Simulation summary

[r2SCAN] Pb2HfTiO6 (space group I4mm): energy of formation = -2.64 eV/atom
[PBEsol] Sc3Co2 (space group C2/m): energy of formation = -0.27 eV/atom
[HSE06] Mg3Nb6O11 (space group P-3m1): energy of formation = -2.56 eV/atom
[r2SCAN] CaZnPb (space group P63/mmc): energy of formation = -0.45 eV/atom